DFT results

Cr2As(001) (P4/nmm), t_film = 18.7 Å by PBEsol (remark: doubtful) => magnetic moment 0.35 μB/atom
Heusler TiCo2Si by OFR2 => magnetic moment 0.50 μB/atom [measured: saturation moment per atom 0.49 μB (L2_1)]
PtNi2Cu3(11-20) (P-6m2), t_film = 7.7 Å by r²SCAN => magnetic moment 0.15 μB/atom
PdCo2NiGe2(11-20) (P3m1), t_film = 6.0 Å by r²SCAN => magnetic moment 0.51 μB/atom
MnAg7AuCu2 (Cm) by LDA => magnetic moment 0.37 μB/atom
CoNi2B (Cmcm), (110) surface, 10.3 Å film by r²SCAN => magnetic moment 0.49 μB/atom
RbLiRhF6(11-20) (P312), t_film = 7.9 Å by HSE06 => magnetic moment 0.11 μB/atom
La3Fe2B2N3(100) (I4/mmm), t_film = 7.3 Å by LDA => magnetic moment 0.38 μB/atom
TaVRuAl (F-43m), (110) surface, 6.6 Å film by PBEsol => magnetic moment 0.41 μB/atom
Mg2FeGa3 (P63/mmc) by HSE03 => magnetic moment 0.37 μB/atom
Rb2Cu2Mn2TeS3 (C2) by r²SCAN (remark: not the ground state) => magnetic moment 1.00 μB/atom
Co2B (I4/mcm), (100) surface, 9.8 Å film by PBEsol => magnetic moment 0.66 μB/atom
CuF3 (C2/m) by HSE06+D3 => magnetic moment 0.50 μB/atom
Sr3CaFePtO8 (Amm2) by r²SCAN => magnetic moment 0.30 μB/atom
EuHfS3 (Pnma) by PBEsol => magnetic moment 1.38 μB/atom
Cr3Co5 (Cmmm) by r²SCAN (remark: doubtful) => magnetic moment 0.57 μB/atom
Gd2Ge2O7(110) (C2/m), t_film = 16.6 Å by PBEsol => magnetic moment 1.27 μB/atom
Nd2Ni2Al (Immm) by HSE06 => magnetic moment 1.20 μB/atom
La2FePdO6 (R-3) by PBEsol (remark: not the ground state) => magnetic moment 0.34 μB/atom
VSnSSe3 (Pm) by rev-vdW-DF2 => magnetic moment 0.14 μB/atom
Ni8Al(001) (I4/mmm), t_film = 3.5 Å by HISS (remark: doubtful: the cells may be in different spin or electronic states, so their differences needn't come from the stated change) => magnetic moment 0.79 μB/atom
Fe2CoNi3 (Cmmm), (100) surface, 5.2 Å film by PBEsol => magnetic moment 1.63 μB/atom
K2MnI6 (Fm-3m) by LDA => magnetic moment 0.35 μB/atom
VWFe2, slab cut parallel to the (110) plane, ~8 Å thick, outermost Fe replaced by Mn by PBEsol (remark: doubtful) => magnetic moment 0.28 μB/atom
ZrFe4Ge2 (P42/mnm) by HSE06 => magnetic moment 1.61 μB/atom
BaIrNiCu(11-20) (R3m), t_film = 4.2 Å by rMS-RPBEl => magnetic moment 0.22 μB/atom
NiV2O6(001) (C2/c), t_film = 5.3 Å by r²SCAN => magnetic moment 0.22 μB/atom
Gd2CoAl4Ge2(100) (I4/mmm), t_film = 4.1 Å by HSE12s => magnetic moment 1.83 μB/atom
IrPt, slab cut parallel to the (001) plane, ~8 Å thick, outermost Ir replaced by Co by PBEsol => magnetic moment 0.58 μB/atom
WCo8 (I4/mmm) by r²SCAN => magnetic moment 1.39 μB/atom
Pb2RuBiO6 (P21/c) by HSE06 (remark: not the ground state) => magnetic moment 0.30 μB/atom
CoPtNi2(110) (P4mm), t_film = 3.7 Å by HSE06 => magnetic moment 1.11 μB/atom